Zn$_2$SSe in No. 156, (0001) in-plane biaxial strain of +1%, no out-of-plane cell relaxation
functional: HSE06@PBE
theoretical band-gap energy: 2.34 eV

WMoO$_6$ in No. 225, (001)-plane biaxial strain: +2.4%
functional: HSE06@PBE
remark: doubtful: the smearing may have much effect on the result
theoretical band-gap energy: 1.60 eV

MgCdZn$_2$O$_4$ in No. 156, uniaxial strain ∥ [11-20]: -1%
functional: HSE06@PBE
theoretical band-gap energy: 1.91 eV

BaMnO$_3$ in No. 186
functional: SCAN
theoretical band-gap energy: 1.21 eV

W$_4$S$_7$Se in No. 6, uniaxial [010] strain of +1%, laterally clamped
functional: r2SCAN
theoretical band-gap energy: 0.97 eV

MgAl$_2$CGe in No. 156, under an applied pressure of 1.5 GPa
functional: r2SCAN
theoretical band-gap energy: 0.00 eV

Cd4ZnTe5 in Imm2, -3% biaxial strain in the (001) plane
functional: vdW-DF-C09
theoretical band-gap energy: 0.70 eV
lab value: Cd0.8Zn0.2Te (alloy, F-43m): optical gap 1.57 eV (300 K, transmission cut-on energy, optical transmission)

Ni$_7$Sn$_4$ in No. 187
functional: PBE
theoretical band-gap energy: 0.00 eV

MgZn$_5$Te$_6$ in No. 25
functional: PBE+D2
theoretical band-gap energy: 1.45 eV

AlN in Fm-3m, at 3 GPa
functional: GW (G0W0@PBEsol)
theoretical band-gap energy: 6.22 eV
lab value: AlN (wurtzite, P63mc) at ambient pressure: band gap 5.9 eV (300 K)

BiSbSTe$_2$ in No. 8, (100)-plane biaxial strain: -0.8%
functional: LDA
theoretical band-gap energy: 0.28 eV

InGaSSe, two-dimensional (2D) nanosheet
functional: PBEsol
theoretical band-gap energy: 1.31 eV